Formula & Space group & Case & Functional & Remark & Result \\
\hline
alpha-aluminum oxide & R$\bar{3}$c, No. 167 & Co at an interstitial site (Co$_\text{i}$), RTA at 300 K, q = +1, S = 2/2, n$_{def}$ = 1×10²⁰ cm⁻³, without phonon–carrier scattering & PBEsol (partly with r²SCAN force constants) + T-matrix and Boltzmann transport & the same calculation in r2SCAN missed its lab check on dopants that give free carriers; the defect's scattering is probably a little low; leaves out scattering by the defect's spin or reorientation & ν at 50% cumulative κ$_{L}$ 3.9 THz; MFP at the 50% point of the phonon thermal conductivity accumulation function 48 nm \\
4H-silicon carbide & - & Zn-for-C substitution (Zn$_\text{C}$), 4H, C(h) site, charge state +1, 3 unpaired electrons & r²SCAN + T-matrix & not checked against measurements; the defect's scattering is probably a little low; a charged defect's resonance can depend on the cell's size; leaves out scattering by the defect's spin or reorientation & lowest frequency of resonant phonon scattering, identified from phase shifts, sharp or broad 4.2 THz \\
amorphous phase of GeO$_{2}$ & - & reaction Ge-O + HBr → Ge-Br + H-O of one molecule with one Ge-O bond, one site picked for a low-lying product, d(Ge–O) = 1.74 Å, ∠Ge–O–Ge = 136°, attacked Ge bound to 4 O, leaving O to 2 Ge & r²SCAN+rVV10 & this method missed its lab check on reaction energies; a learned potential made the glass; the attacked bond doesn't fully break & reaction free energy (25 °C, 1 bar of each gas) -0.53 eV; reaction free energy (400 °C, 1 bar of each gas) 0.04 eV; reaction free energy (900 °C, 1 bar of each gas) 0.77 eV \\
reaction Rh(cod)(Cp)* → Rh(cyclo[CH2CH2CHCHCH2CHCHCH])(Cp)* + H* on Rh(211) precovered with 7.3 CO per nm² & - & 1.78 nm² cell, cod: 1,5-cyclooctadiene & harmonic transition-state theory on r²SCAN+rVV10//rev-vdW-DF2 & the same calculation in rev-vdW-DF2 missed its lab check on clean surfaces' barriers; an adsorbate's ring lies on the surface, and has nearly left its metal; the barrier may be far too high, as the path may not begin at the reactant's lowest pose; the slab's lower magnetic state isn't used; may be too fast, as any rise to the separated fragments isn't counted & log10 k$_{fwd}$ (s⁻¹) at 200 °C 6.2; log10 k$_{fwd}$ (s⁻¹) at 300 °C 7.3; log10 k$_{fwd}$ (s⁻¹) at 400 °C 8.1 \\
amorphous Si$_{42}$C$_{10}$O$_{64}$ cell representing H-free SiOC with 9 at.% C & - & reaction Si-C + CH3OH → Si-OCH3 + H-C of one molecule with one Si-C bond, min. found across such bonds & r²SCAN+rVV10 & barely checked against measurements; the glass is a bond-switching model; probably about 0.2 eV too low, to judge by coupled cluster on molecules & E$_{TS}$ (vs. free gas + empty glass) 0.18 eV \\
freestanding HfO$_{2}$ membrane with (111) faces and 3 cation layers, derived from the polar oIII polymorph (Pca2_1) & - & polar along c, each face carrying 4 × 2 F in place of 4 O per 45 Å² & LDA on r²SCAN+rVV10 geometries & not checked against measurements & bulk energy of the parent phase with respect to monoclinic P21/c bulk 48.6 meV per cation \\
an N dangling bond (backed by two Si) with S in place of the N near the interface of Si3N4 on the polar faces of GaN & - & 2.5 Å into the amorphous Si3N4 from interface 2, the N face, (000-1), of GaN against Si3N4 & hybrid DFT (HSE06) & one site in one model; this method missed its lab check & isotropic 29Si hyperfine parameter at the most spin-polarized atom in charge state -1 -1054.9 MHz \\
Ga in place of one Ru atom 2.3 Å below the Ru(10-11) surface & - & - & BEEF-vdW on rescaled rev-vdW-DF2 geometries & the same calculation in rev-vdW-DF2 missed its lab check on pure metals & substitution energy E$_{sub}$ with GaH$_{3}$ gas minus 3/2 H$_{2}$ as the Ga reservoir and solid Ru as the Ru reservoir -1.29 eV; solute segregation energy (zero at the corresponding site 4.4 Å deep, negative where this site is more stable) 0.15 eV \\
the reaction CoCp(CO)2* → CoCp(CO)* + CO* on Si-terminated CoSi2(111) precovered with 2.0 (Cp) per nm² & - & 1.49 nm² cell & optB88-vdW//rev-vdW-DF2 & the same calculation in rev-vdW-DF2 missed its lab check on clean surfaces' barriers; the layer rearranges into a higher form than its reference, and a lower one may exist; the search may have missed a lower arrangement of the layer & energy barrier for the surface reaction from the adsorbed initial state 0.60 eV; E$_{a}$,app (from the gas-phase reactant) -0.76 eV; ΔE$_{a}$,app (covered − clean), with gas-phase reference states -0.32 eV \\
GaN in the flat-layer P6_3/mmc-type hexagonal structure (planarity imposed), with Mg on 8.33% and Ti on 8.33% of cation sites & - & Ga$_{40}$Mg$_{4}$Ti$_{4}$N$_{48}$ SQS supercell, one configuration, coherent with wurtzite (0001) at 0% biaxial strain & r²SCAN+rVV10 & - & effective coordination number of nitrogen 3.2; average bond length of N 1.866 Å \\
amorphous In2O3 & - & metal with a share of the trapped electrons at an O vacancy holding one H (charge -1; with two electrons trapped on metals) & HSE06 ΔSCF on r²SCAN geometries & not checked against measurements; a learned potential made the glass; most sites may ionize in a larger cell; some sites aren't minima in HSE06; some sites include a lasting rearrangement of the glass; most sites are probably less stable than at charge +1 & 1σ width of the In 3d core-level shift (CLS) distribution for the 17 sites where that species is In 0.25 eV \\
Ga$_{2}$O$_{3}$ (amorphous) & - & Ga atom (neighbours O at 1.95, 2.00, 2.09, 2.32 and 2.34 Å; H at 1.55 Å; nearest metal Ga at 3.07 Å; 1.55 Å from the defect) at interstitial H (charge -1; as H on metal; nearest metals Ga at 1.6 Å, Ga at 2.8 Å, Ga at 2.9 Å, Ga at 3.0 Å and Ga at 3.2 Å) & LAK ΔSCF on r²SCAN geometries & not checked against measurements; a learned potential made the glass; usually not the lowest form at this charge; without the cell's charged background, about 0.2 eV higher per unit of positive charge & ΔE$_{B}$(Ga 2p) with respect to the pristine-film Ga average -0.05 eV \\
bond scission of adsorbed CH$_{3}$NCH$_{2}$ that gives CH$_{2}$NCH$_{2}$* and H* on platinum (111) & - & - & RPBE//rev-vdW-DF2 & - & energy barrier for the surface reaction from the adsorbed initial state 0.74 eV; E$_{a}$,app (from the gas-phase reactant) 0.28 eV \\
SiH$_{2}$Cl$_{2}$/anatase TiO$_{2}$(001) adsorption system with a bare substrate & - & adsorbed without dissociation, 0.78/nm² & r²SCAN+rVV10 & partly dissociated, with a bond stretched by over 18%; the real surface's reconstruction is left out; the surface is metastable, as it has a lower form; at best metastable, as a reacted form is lower in r2SCAN+rVV10 & shortest bond from adsorbate Cl to surface Ti 2.41 Å; shortest bond from adsorbate H to surface Ti 1.93 Å; shortest bond from adsorbate Si to surface O 1.64 Å; maximum adsorption-induced Si–Cl bond length change 0.370 Å; maximum adsorption-induced Si–H bond length change 0.114 Å \\
gaseous CoCl2(py) & - & name: dichloro(pyridine)cobalt & G0W0@ωB97X-D3(BJ)//ωB97X-D3(BJ) & not checked against measurements & E$_{B}$ of occupied level 1 (numbered from the HOMO, degenerate levels grouped) 9.7 eV; E$_{B}$ of occupied level 2 (numbered from the HOMO, degenerate levels grouped) 10.0 eV; E$_{B}$ of occupied level 3 (numbered from the HOMO, degenerate levels grouped) 10.1 eV; E$_{B}$ of occupied level 4 (numbered from the HOMO, degenerate levels grouped) 10.3 eV; E$_{B}$ of occupied level 5 (numbered from the HOMO, degenerate levels grouped) 10.4 eV; E$_{B}$ of occupied level 6 (numbered from the HOMO, degenerate levels grouped) 10.8 eV \\
clean (110) surface of tungsten & - & band of the symmetric W-O stretch of O bonded to Mo and two W (mixed with the Mo-O stretch of O bonded to Mo and two W; one mode per cell) at the reacting site before the step MoO2Cl* → MoO2* + Cl* (earlier: MoO2Cl2 dissociates at its bond to Cl), A$_{cell}$ = 1.1 nm² & rev-vdW-DF2 & other bonds also changed, which the equation doesn't show & average length of the stretching bonds 2.085 Å \\
interstitial O near the interface of amorphous Al2O3 on amorphous In3GaZn2O8 & - & 6.2 Å into the amorphous In3GaZn2O8 from interface 2, bonded to 1 In + 2 O at charge +2, bonded to 2 In + 1 Zn at charge -2 & DFT (r2SCAN) & one site in one model; the glass itself may hold the carrier; not converged with the cell's size; the same calculation in HSE06 missed its lab check & trap energy E$_{T}$ − E$_{V}$ for the +2/0 transition, with respect to the a-In$_{3}$GaZn$_{2}$O$_{8}$ valence band 0.13 eV \\
Au (gold) & Fm$\bar{3}$m, No. 225 & P_Au at the ISF on the (111) plane & RPBE on rescaled r²SCAN geometries (VASP) & not checked against measurements; a lower structure may be missing & E$_{seg}$ at the site nearest the fault plane, negative for binding -0.055 eV \\
NiCl$_{2}$* on Al-terminated NiAl(100) & - & - & rev-vdW-DF2 & this method missed its lab check & surface binding energy of the adsorbate, E$_{b}$ (negative if bound) -5.54 eV; formation energy relative to Ni(s), HCl(g) and H$_{2}$(g) -4.11 eV \\
amorphous In-Zn mixed oxide with a molar In-to-Zn ratio of 5:1 & - & O atom (of a hydroxyl; neighbours Zn at 1.96 Å (which has 4 O), In at 2.21 Å (6 O), In at 2.39 Å (6 O); H at 1.009 Å; 1.01 Å from the defect) at interstitial H (charge +1; as a hydroxyl; nearest metals Zn at 2.4 Å, In at 2.6 Å, In at 2.7 Å, In at 2.8 Å and Zn at 2.8 Å), broadening of 1 eV, energy axis shifted so the ZnO peak matches experiment & r²SCAN with a full core hole & such values missed their lab check; a learned potential made the glass & onset energy of the oxygen K-edge NEXAFS spectrum at the 0.25 Mb level 533.27 eV; absorption-weighted mean photon energy ⟨E⟩ at the O K edge from 528 to 548 eV 539.32 eV; O K-edge absorption peak energy (single peak) 538.9 eV \\
amorphous In-Ga-Zn oxide (In:Ga:Zn = 3:1:1) & - & In atom (bonded to 6 O; 3.71 Å from the defect) (the higher in shift of 2 such) at an O vacancy holding one H (charge -1; as H on metal; the missing O was bonded to 2 In, 1 Ga and 1 Zn; nearest metals Zn at 2.0 Å, Ga at 2.1 Å, In at 2.3 Å, In at 2.5 Å and In at 3.2 Å) & DFT (r2SCAN) & not checked against measurements; a learned potential made the glass; it may ionize in a larger cell; metals trap two of the electrons, and in HSE06 such forms are almost never as stable as charge +1; without the cell's charged background, about 0.2 eV higher per unit of positive charge; with the core hole its sign may differ & In 1s XPS binding energy shift (initial-state approximation) referenced to the mean of all In sites in the defect-free film -0.06 eV; In 1s binding energy shift in the initial-state approximation, relative to the same atom without the defect 0.13 eV \\
amorphous SiO2 with 2.1 OSiMe3 and 2.1 OH per nm² & - & C atom (in C4H8O; bonded to H, O and C, and to C of the surface) of reacted butanal (turned into C5H11O (with CH3 from the slab, on Si)), coverage 0.69 per nm² & r²SCAN on r²SCAN+rVV10 geometries & one small patch, and a learned potential made the glass; the surface is metastable, as it has a lower form; other products may be lower & Bader charge on C in the ground state 0.54 e; Bader charge of C with the core hole (hole charge included) -0.56 e; adsorbate's uptake of Bader electrons in response to core ionisation (overstates the charge transfer) 0.65 \\
m-zirconium dioxide & - & Y–H complex (Y$_\text{Zr}$–H$_\text{i}$), energetically preferred configuration in each charge state & hybrid DFT (HSE06) & the pair may not be bound; not checked against measurements & variation in defect formation energy with Fermi level at the top of the valence band, charge state -2, isotropic volume change of -1.5% 243 meV; variation in defect formation energy with Fermi level at the top of the valence band, charge state -2, isotropic volume change of +1.5% -195 meV; change in defect formation energy at -2% biaxial strain in the (001) plane for charge state -2, with the Fermi level at the VBM 447 meV; change in defect formation energy at +2% biaxial strain in the (001) plane for charge state -2, with the Fermi level at the VBM -370 meV; ΔE^f (q = -2, E$_{F}$ = E$_{v}$, σ ∥ [100], ε = -1%) 157 meV; ΔE^f (q = -2, E$_{F}$ = E$_{v}$, σ ∥ [100], ε = +1%) -149 meV \\
Ir & Fm-3m & Bi migration by the vacancy mechanism, on Ir's site, paired with a vacancy of Ir & optB86b-vdW on r²SCAN geometries & not checked against measurements & migration barrier in all three dimensions 2.64 eV; highest saddle-point energy for solute jumps, relative to the most stable solute–vacancy pair 0.60 eV; vacancy–solute binding energy, positive for attraction 0.86 eV \\